Computed values

r2SCAN predicts that GaGeP (#31) has a splitting between the top two valence bands at the VBM of 0.44 eV, a minimum CB to CB+1 separation ΔE_min around the CBM of 0.00 eV, a smallest energy separation to the next band among states near the valence band maximum of 0.36 eV, an energy separation between the CBM and the opposite-spin conduction band edge of 0.00 eV, an absolute VBM offset between spin channels of 0.00 eV and an averaged effective mass of the heavier carrier type (electron or hole) of 0.25 mₑ.
r2SCAN+rVV10 predicts that Ruddlesden-Popper TiSr2O4 (#139) has a splitting between the top two valence bands at the VBM of 0.22 eV, a minimum CB to CB+1 separation ΔE_min around the CBM of 0.75 eV, a smallest energy separation to the next band among states near the valence band maximum of 0.13 eV, an energy separation between the CBM and the opposite-spin conduction band edge of 0.00 eV, an absolute VBM offset between spin channels of 0.00 eV and an averaged effective mass of the heavier carrier type (electron or hole) of 1.71 mₑ.
r2SCAN+rVV10 gives SnCrKSe4 (#6) a splitting between the top two valence bands at the VBM of 0.06 eV, a minimum CB to CB+1 separation ΔE_min around the CBM of 1.13 eV and a smallest energy separation to the next band among states near the valence band maximum of 0.00 eV.
r2SCAN+rVV10 predicts that CrSb2S4I (C2/m) has a splitting between the top two valence bands at the VBM of 0.09 eV, a minimum CB to CB+1 separation ΔE_min around the CBM of 0.20 eV and a smallest energy separation to the next band among states near the valence band maximum of 0.01 eV.